DFT results

RPBE//rev-vdW-DF2 gives (CH3)3CNH2* → CH3C(CH2)(CH3)NH2* + H* on Mo(110) precovered with 3.6 PF3/nm² (supercell area of 1.12 nm²) a reaction barrier measured from the adsorbed reactant of 0.82 eV and a difference in gas-referenced transition-state energy between the covered and clean surfaces (covered − clean) of 0.04 eV.
CCSD(T)//ωB97X-D3(BJ) predicts that dissociative electron ionisation of an isolated CoH(CO)3 molecule into CoH(CO)2⁺, neutral CO and 2 outgoing electrons (remark: not checked against measurements; some of this molecule's thresholds have a large triples correction) has a thermodynamic threshold energy at 0 K of 9.30 eV.
r2SCAN+rVV10 predicts that one Nb atom on a free-standing graphene membrane from which one C atom has been removed (landing site, 71 atoms in the sheet supercell) has a work function Φ from the vacuum level on the atom's side of 3.49 eV.
r2SCAN+rVV10 predicts that the reaction HfCp(NMe2)3 → Hf(C5H5)(NMe2)2* + NMe2* (HfCp(NMe2)3 = (cyclopentadienyl)tris(dimethylamido)hafnium) at a full inhibitor layer of ethanol (bound by EtOH → C2H5O* + ½ H2; 5.7 per nm²) on Ru (0001), bare (surface cell area 1.57 nm²) (remark: an unconfirmed saddle; includes a rearrangement of the surface; the inhibitors move aside, over an unknown barrier) has a reacting Hf···N separation at the transition state of 3.05 angstrom and a reacting N···Ru separation at the transition state of 3.61 angstrom.
r2SCAN+rVV10 on r2SCAN geometries gives an excess La atom in non-crystalline InGaZnO4 (q = +3, mean over supercells) (remark: not checked against measurements; a learned potential made the glass; a lower path may be missing) an activation barrier for moving 10 Å from the ground-state site of 3.76 eV.
RPBE on r2SCAN+rVV10 geometries gives Ni adatom on a free-standing 1T-ZrS2 monolayer with a nearest-neighbour S divacancy across the layer, one vacancy in the top and one in the bottom face (remark: the same calculation in r2SCAN+rVV10 missed its lab check; the empty opening is metastable) an Eb at the lowest-energy site, relative to the free atom (positive = bound) of 4.32 eV, an energy at the penetration transition state, referenced to the free atom of -2.88 eV, a most favorable site energy, adatom on the perfect sheet as reference of -0.36 eV and an energy at the top of the pass-through path measured from the adatom state on the pristine monolayer of 1.09 eV.
CCSD(T)//ωB97X-D3(BJ) predicts that the gas-phase DEA reaction SbOCl3 + e⁻ → SbCl3 + O⁻ (remark: not checked against measurements) has a thermodynamic threshold energy at 0 K of 1.07 eV.
r2SCAN predicts that chlorine displaced off-center from the aluminum lattice site in trigonal Cu-Al compound Cu2Al3 (P-3m1) (Al sublattice, 2d sites) (remark: not checked against measurements) has a relative formation energy of Cl (most stable site = 0) under extreme Cu-rich conditions, at which a native defect forms at no energy cost of 0.00 eV, a relative formation energy of Cl (most stable site = 0) under extreme Al-rich conditions, at which a native defect forms at no energy cost of 0.63 eV and a ΔEf relative to the most stable Cl site (midpoint chemical potentials) of 0.23 eV.
r2SCAN on r2SCAN+rVV10 geometries gives a surface O atom (bonded to H and 3 Ti; donating an H bond to N; level with the adsorbate-free surface's top heavy atom) beside reacted N2O (split into N2 (with no bond to the surface) and O (on Ti)) on TiN(111) with a complete O monolayer at the would-be N positions and 1/3 ML of H bound to O (adsorbed at an areal density of 1.08/nm²) (remark: an idealized termination; other products may be lower) a ground-state Bader charge of O of -1.38 e and a net Bader charge of the core-ionized oxygen atom, core-hole charge included of -0.88 e.
rev-vdW-DF2 predicts that Ir(111) with adsorbed CF2 has a sum of net atomic Bader charges over the adsorbate of -0.32 e, a work function shift on adsorption at 1 adsorbate per 1.03 nm² of 0.17 eV and a highest harmonic wavenumber of the adsorbate of 999 cm⁻¹.
r2SCAN + one-dimensional multiphonon theory with HSE06 coupling gives an osmium substitutional (Os_Ge) in Ge (total spin moment of 0 μB in the 0 charge state and 1 μB in the -1 charge state) (remark: one charge would lose its carrier to a band; depends on the cell's size; such values missed their lab check badly, and real capture can be far faster) a direct multiphonon-emission cross section for conduction-band electron capture at room temperature, q = 0 of 2.2e-17 cm².
r2SCAN predicts that Si_Hf–V_Hf defect complex in tetragonal hafnium silicide (Hf2Si) (I4/mcm) (remark: not checked against measurements; a lower path may exist) has a migration volume in the basal plane of 3.8 Å3, an effective attempt frequency from the Vineyard formula, within the basal plane of 8.9 THz and a magnitude of the imaginary frequency at the saddle point for basal-plane migration of 0.8 THz.